First-principles data

At the the RPA on formation and cohesion (on r2SCAN's orbitals) level, Pb2HfZrO6 (space group Cm) shows a cohesive energy E_coh from ACFDT-RPA of 6.02 eV/atom.